DFT results

MgTiIrGa (F-43m) by DFT (r2SCAN) → per-atom electron population of the occupied Ti(3d) states 3.0, band center ε_3d − E$_F$ of occupied Ti states -2.10 eV, per-atom electron population of the occupied Ir(5d) states 8.2, band center ε_5d − E$_F$ of occupied Ir states -3.07 eV, per-atom electron population of the occupied Ga(4s) states 1.3, band center ε_4s − E$_F$ of occupied Ga states -7.35 eV
Ca$_2$Au$_3$Si (Cm) by DFT (r2SCAN) → per-atom electron population of the occupied Au(5d) states 9.7, band center ε_5d − E$_F$ of occupied Au states -4.82 eV, per-atom electron population of the occupied Si(3p) states 3.6, band center ε_3p − E$_F$ of occupied Si states -3.06 eV
Sr3Ce2PuN6 (C2/m) by DFT (r2SCAN) → per-atom electron population of the occupied Pu(5f) states 4.9, plutonium 5f band centre (filled states only, valence band top at zero) -1.14 eV, per-atom electron population of the occupied N(2p) states 4.2, nitrogen 2p band centre (filled states only, valence band top at zero) -1.91 eV
Ag$_3$(AsF$_6$)F$_6$ (P$\bar{1}$) by DFT (r2SCAN) → per-atom electron population of the occupied F(2p) states 5.6, fluorine 2p band centre (filled states only, valence band top at zero) -3.63 eV
KHgIn$_3$ (I4mm) by DFT (r2SCAN) → per-atom electron population of the occupied K(3p) states 6.0, band center ε_3p − E$_F$ of occupied K states -14.86 eV, per-atom electron population of the occupied Hg(5d) states 9.9, band center ε_5d − E$_F$ of occupied Hg states -7.60 eV, per-atom electron population of the occupied In(5s) states 1.3, band center ε_5s − E$_F$ of occupied In states -5.17 eV
Ba4Au5Ge3 (Cm) by DFT (r2SCAN) → per-atom electron population of the occupied Ge(4p) states 3.5, band center ε_4p − E$_F$ of occupied Ge states -2.34 eV
Sc$_6$BiSb$_5$ (C2/m) by r2SCAN+rVV10 → per-atom electron population of the occupied Sc(3d) states 1.8, band center ε_3d − E$_F$ of occupied Sc states -2.19 eV, per-atom electron population of the occupied Bi(6s) states 1.7, band center ε_6s − E$_F$ of occupied Bi states -11.03 eV, per-atom electron population of the occupied Bi(6p) states 3.9, band center ε_6p − E$_F$ of occupied Bi states -2.38 eV
Ba$_6$N$_3$H$_2$I (P$\bar{3}$m1) by r2SCAN+rVV10 → per-atom electron population of the occupied I(5p) states 5.7, iodine 5p band centre (filled states only, valence band top at zero) -3.17 eV